Calculated properties

DD-PBE0 on HSE06 geometries run on monoclinic hafnium dioxide, Sn-N pair (Sn_Hf–N_i), q = +2, S = 1/2, approximately C1 symmetry finished: N↑ − N↓ summed over all Hf atoms = 0.01 electrons, N↑ − N↓ summed over all N atoms = 0.66 electrons, N↑ − N↓ summed over all O atoms = 0.33 electrons, N↑ − N↓ summed over all Sn atoms = 0.00 electrons